The (11-20) surface of GaAlB2N4 (P3m1) (7.2 Å film) was studied in r²SCAN, where its conduction band minimum below the vacuum level equals 2.81 eV. Within GGA-PBE, a slab model of the (010) surface of Ta2O5 (thickness ~13 Å, Se replacing the outermost O atoms) is found to have a mean density of states in a window of roughly ±0.2 eV centred on E_F of 0.390 states/eV per atom. Within DFT-LDA, a slab model of the (010) surface of CoFe (parent-cubic {110} orientation, thickness of about 12 Å, with replacement of the outermost iron by manganese) is found to have a mean density of states in a window of roughly ±0.2 eV centred on E_F of 1.210 states/eV per atom, a DOS spin polarization near E_F of -35.24 % and a maximum atom-resolved spin moment of 3.024 μB. Within rev-vdW-DF2, HfZr3Nb2N6 (P-6m2, No. 187) is found to have a mean density of states in a window of roughly ±0.4 eV centred on E_F of 0.348 states/eV per atom. In2GeSiO7 (Cm) was studied in GGA-PBE, where its lattice parameter along the a axis equals 6.719 Å, its lattice parameter b equals 8.858 Å and its unit cell dimension c equals 4.888 Å. Within revTPSS, a sheet of 3R-MoSSe (R3m) (1 layer) (remark: doubtful) is found to have a conduction band minimum below the vacuum level of 3.65 eV. A V_B× center in LaB6 (Pm-3m, No. 221) (28-atom cell, La-rich growth conditions) was studied in GGA-PBEsol, where its formation energy equals 2.86 eV. Within r²SCAN, Ga3AlSb4 (Cm, No. 8) is found to have an isotropic shear modulus μ (Hill approximation) of 33.99 GPa, an E_Hill of 84.31 GPa, a ν (Hill average) of 0.240, a hardness (Vickers, empirical estimate) of 5.133 GPa, a longitudinal wave speed c_L in a polycrystal of 4.385 km s⁻¹ and an aggregate shear-wave velocity V_S of 2.565 km s⁻¹. Within r²SCAN, Ga2AlAs3 (P2, No. 3) is found to have a computed max. energy gap near E_F of 1.067 eV and a computed HOMO-LUMO energy gap ΔE_HL of 1.067 eV. Within GGA-PBE, a Lu_Cu× center in LuCu4Al8 (Immm, No. 71) (26 atoms per supercell) is found to have a mean density of states in a window of roughly ±0.4 eV centred on E_F of 0.379 states/eV per atom. The (110) surface plane of cubic TlI (8.9 Å thick film) was studied in GGA-PBEsol, where its E_surf equals 0.14 J m⁻². Within GGA-PBEsol, Si2CSn (Cm, No. 8) is found to have a mean density of states in a window of roughly ±0.4 eV centred on E_F of 0.197 states/eV per atom.